Calculated properties

1. orthorhombic Ni2InSb(100) surface (space group Pmn2_1, orthorhombic), thickness t = 3.8 Å: AM05 surface energy γ 1.19 J m-2